Computed values

## Zr (zirconium) [P6₃/mmc, no. 194], [2-1-10] tensile deformation with full transverse and shear relaxation
r²SCAN results
distance between the Zr-Zr neighbours that the load stretches most (at 0% tensile strain): 3.246 Å
distance between the Zr-Zr neighbours that the load stretches most (at 1% tensile strain): 3.279 Å
distance between the Zr-Zr neighbours that the load stretches most (at 2.5% tensile strain): 3.327 Å
distance between the Zr-Zr neighbours that the load stretches most (at 3.8% tensile strain): 3.368 Å
distance between the Zr-Zr neighbours that the load stretches most (at 4.4% tensile strain): 3.388 Å
distance between the Zr-Zr neighbours that the load stretches most (at 5% tensile strain): 3.409 Å